First-principles data

Calculations on Al3MnZr2 (space group P63/mmc) with r2SCAN + SOC yield a magnetic anisotropy constant of 0.23 MJ/m³ and a magnetic anisotropy energy of 0.15 meV per magnetic atom.

Calculations on Pd2HgKF8 (space group P-1) with HSE06 yield a sizes of the largest moments within atomic spheres (Pd) of 0.31 μB.

Calculations on CsTbBeSe3 (space group Cmcm) with HSE06 (remark: 4f levels left out) yield a theoretical band gap of 2.87 eV.

Calculations on Al2YLa3 (space group Pmc21) with r2SCAN yield a states at the Fermi level per eV per atom of its element (La 5d) of 1.05, a states at the Fermi level per eV per atom of its element (La 4f) of 0.12, a states at the Fermi level per eV per atom of its element (Y 4d) of 0.92 and a states at the Fermi level per eV per atom of its element (Al 3p) of 0.40.

With r2SCAN, we obtain for BaPt2InSn (space group P4/nmm) an absorption of a small sphere in water (400 to 700 nm) of 29 μm²/μm³ and an absorption of a small sphere in water (700 to 1350 nm) of 4.3 μm²/μm³.

Calculations on IrNiLa2 (space group P21/m) with r2SCAN (remark: metallic, and in good metals electrons carry most of the heat) yield a bulk over shear modulus of 3.45, a longitudinal sound speed of 3.26 km/s, a transverse sound speed of 1.49 km/s, a mean sound speed of 1.68 km/s, a Debye temperature of 175 K and a minimum lattice thermal conductivity of 0.42 W/(m K).

With r2SCAN, we obtain for Fe3CrTa4 (space group P4/mmm) a nearest neighbours (Ta–Cr) of 2.65 Å and a nearest neighbours (Ta–Fe) of 2.65 Å.

With r2SCAN+rVV10, we obtain for OsRb2OCl5 (space group I4mm) an electron mass (in the ab plane) of 4.8 m_e and an electron mass (along c) of 2.5 m_e.